First-principles data

amorphous InGaZnO4 of low density (4.75 g/cm³), Ga atom (bonded to 4 O; 3.70 Å from the defect) at an O vacancy (charge 0; the missing O was bonded to 2 In, 1 Ga and 1 Zn; nearest metals Ga at 2.0 Å, Zn at 2.5 Å, In at 2.6 Å, In at 2.9 Å and Zn at 3.3 Å)
functional: LAK on r2SCAN geometries
remark: such values missed their lab check; a learned potential made the glass
C_Q (e²qQ/h) of ⁷¹Ga: 20.3 MHz